Calculated properties

Si(100)-(2×1):Cl with one Cl per dimer Si atom, recoil ejection of SiCl from the surface, θ = 50° from the outward normal, φ random over open azimuths, SiCl kicked as a whole, 3 Si-Si surface bonds, Si 1.94 Å beneath the highest atom, 1.18 nm² cell, T = 0 K by r²SCAN molecular dynamics (remark: not checked against measurements; may be off, as the trajectory didn't conserve energy well) -> estimated outward translational kinetic energy of emitted SiCl2 far from the surface, given a recoil of 8.587 eV 0.01 eV
hexagonal tantalum diboride in P6/mmm, No. 191, substitutional Ga impurity at the Ta site by PBEsol on r²SCAN geometries (remark: not checked against measurements) -> heat of solution of gallium (references: bulk Ga and bulk Ta) 4.11 eV
InGaZnO4 (amorphous, surface OH: 6.9 nm⁻²), band of the bend of OH bonded to Ga and In (mixed with the bend of OH bonded to two Zn; the lower in wavenumber of 2 such; one mode per cell) at the reacting site before the step O-SiH3* + H2O → O-SiH2(OH)* + H2 (earlier: SiH3(NiPr2) binds at O-H and loses NiPr2 as HNiPr2), 1.2 nm² per periodic cell by DFT-PBEsol (remark: such values missed their lab check in r2SCAN+rVV10; one small patch, and a learned potential made the glass) -> harmonic frequency 813 cm-1
monoclinic hafnium oxide in P21/c, No. 14, substitutional Si impurity at the Hf site paired with Cu at an interstitial site, charge 0, C1 symmetry, local vibrational mode: the highest of 2 by DFT-r2SCAN -> proportion of the vibrational mode's kinetic energy carried by an O neighbour 1.64 Å away from the Si of the defect (greater share of 2 such neighbours) 0.47, KE(defect Si)/KE(mode) 0.30, mode kinetic energy fraction on O at 1.64 Å from the defect Si atom (lower value of 2 such neighbors) 0.15
V_As–H complex near the Al2O3/cation-terminated In0.5Ga0.5As(001) interface, distance into In0.5Ga0.5As from interface 1: 2.0 Å (upper cation-terminated (001) face of In0.5Ga0.5As, Al2O3 overlayer) by TASK (remark: one site in one model; shallow levels aren't counted; includes a wider rearrangement of the stack) -> equilibrium defect charge state across the full band gap of In0.5Ga0.5As 0.00 e
rutile GeO2 in P42/mnm, F on O's site next to N on O's site, charge +1, spin 1/2, about C2v symmetry, nucleus: Ge with 4 O at 1.81 to 1.89 Å, 1 N at 1.89 Å and 1 F at 2.07 Å, 1.89 Å from the atom with the most spin, mean of 2 alike by r²SCAN on HSE06 geometries -> ⁷³Ge quadrupolar coupling constant 43.3 MHz, ∫(ρ↑ − ρ↓) dV over the atom's Voronoi cell -0.009 electrons
hydroxylated anatase TiO2(001), with 4.7 terminal OH per nm², surface O atom (bonded to H and Ti, and to Al of the adsorbate; donating an H bond to O; level with the adsorbate-free surface's top heavy atom) beside intact adsorbed AlCl3, coverage 0.78 per nm² by r²SCAN+rVV10 (remark: the real surface's full reconstruction is left out) -> internuclear distance of the oxygen-hydrogen bond 1.04 Å, internuclear distance of the oxygen-titanium bond 1.90 Å, surface–adsorbate O–Al bond length 1.81 Å, r(H···O) as hydrogen-bond donor 1.43 Å
amorphous In-Ga-O with In:Ga = 3:1, O atom (bonded to 3 In at 2.13 to 2.22 Å), defect-free, melt-quenched sample 8 by r²SCAN with semicore states (remark: such values missed their lab check; a learned potential made the glass) -> NQCC C_Q for ¹⁷O 3.02 MHz
hafnon (hafnium silicate), substitutional Pt impurity at the Hf site by DFT-HSE06 (remark: spin-orbit coupling matters here, and is left out; less sure for a partly filled d or f shell; a charge may not be stable; the carriers may be the host's own; the host's gap may be too narrow) -> double donor level (2+/+) above E_v 0.18 eV, double donor level (2+/+) below E_c 7.06 eV
amorphous In-Ga-Zn-O (In:Ga:Zn = 2:1:1), Ga atom (neighbours O at 1.86, 1.87, 1.95, 1.95 and 1.97 Å; nearest metal In at 2.95 Å; 5.31 Å from the defect) at an O vacancy with one H 2.4 Å away (charge 0; as H on metal; the missing O was bonded to 1 In and 2 Ga; the metals nearest to the vacant site are In at 1.8 Å, In at 2.4 Å, Ga at 2.6 Å, Zn at 3.0 Å and Ga at 3.5 Å) by LAK on r²SCAN geometries (remark: a learned potential made the glass; this form is never the stable one in HSE06) -> s-like net spin within the atom's PAW radius 0.001 electrons, p-orbital spin population in the atom's PAW sphere 0.001 electrons, d-orbital spin population in the atom's PAW sphere 0.001 electrons
the gas-phase abstraction SnCl2 + SiCl3 → SnCl + SiCl4 by r²SCAN-D4//ωB97X-D3(BJ) -> enthalpy of reaction at 298 K -42.2 kJ/mol
m-zirconia, substitutional Al impurity at the Zr site paired with a substitutional Al impurity at the Zr site, charge -1, spin 1/2, about C1 symmetry, nucleus: Al with 4 O at 1.84 to 1.88 Å, part of the defect, 2.65 Å from the atom with the most spin by DD-PBE0 on HSE06 geometries (remark: this charge is never the stable one) -> ²⁷Al quadrupolar coupling constant 10.1 MHz, ∫(ρ↑ − ρ↓) dV over the atom's Voronoi cell -0.006 electrons
amorphous In-Ga-Zn-O (In:Ga:Zn = 1:1:4), O atom (bonded to 1 Ga and 3 Zn; 3.91 Å from the defect) at interstitial H (charge +1; as a hydroxyl; nearest metals Zn at 2.3 Å, Ga at 2.4 Å, Zn at 2.5 Å, Ga at 2.6 Å and Zn at 3.1 Å) by DFT-r2SCAN (remark: such values missed their lab check; a learned potential made the glass; includes a lasting rearrangement of the glass) -> NQCC C_Q for ¹⁷O 2.86 MHz, electric field gradient asymmetry parameter 0.24
greenockite (cadmium sulfide), substitutional Au impurity at the Cd site, under the most favourable growth conditions for the dopant, Δμ_Au = 0 eV and Δμ_Cd = -1.39 eV relative to the elemental phases by r²SCAN+rVV10 with HSE06 band edges (remark: not checked against measurements) -> ΔE_f(q = +2) with the Fermi energy at the VBM 1.37 eV, ΔE_f(q = -1) with the Fermi energy at the VBM 2.42 eV, formation energy for E_F in the middle of the band gap 1.31 eV
amorphous In-Ga-Zn-O (In:Ga:Zn = 1:3:6), H atom (neighbours Zn at 1.65 Å (which has 3 O), Zn at 1.68 Å (3 O); nearest O at 2.76 and 2.85 Å) at an O vacancy holding one H (charge +1; as H on metal; the missing O was bonded to 1 In, 1 Ga and 2 Zn; nearest metals Zn at 1.9 Å, Zn at 2.0 Å, Ga at 2.4 Å, In at 2.4 Å and Zn at 2.9 Å) by HSE06 on r²SCAN geometries (remark: such values missed their lab check, which had only other elements; a learned potential made the glass) -> ²H quadrupolar coupling constant (C_Q) 0.090 MHz, electric field gradient asymmetry parameter 0.08
the gas-phase dissociative ionization e⁻ + GeMe2(iPr) → GeMe(iPr)⁺ + CH3 + 2 e⁻ by CCSD(T)//ωB97X-D3(BJ) (remark: not checked against measurements) -> thermodynamic threshold energy at 0 K 9.76 eV